We ran r2SCAN+rVV10 on RuO2 (ruthenium(IV) oxide) (No. 60) and found that its shear modulus of elasticity is 98 GPa and its E is 261 GPa.

We ran r²SCAN on Y2Cu9Zn8 (No. 166) and found that its shear modulus of elasticity is 54 GPa and its E is 140 GPa.

When MgIr2S4 (No. 227) is calculated with r²SCAN, the shear modulus of elasticity is 45 GPa and the E is 120 GPa.

When LiBa2AlS4 (No. 11) is calculated with r²SCAN, the shear modulus of elasticity is 24 GPa and the E is 61 GPa.